ordered Hf$_{0.5}$Ti$_{0.5}$B (space group Pmc2$_{1}$) / PET-OMat-S (machine-learned potential) / softest optical mode frequency at q = 0 (negative if unstable): 136.6 cm^-1
LaPb$_{2}$NbO$_{6}$ (space group P4/mmm) / SevenNet-l3i5 (machine-learned potential) / softest optical mode frequency at q = 0 (negative if unstable): -346.6 cm^-1